Task: estimate the DFT-r2SCAN result for CoCs₂SeSF (space group Cm) (+2% uniaxial deformation along [112̄0]).
Answer: volume per atom 23.5 A^3/atom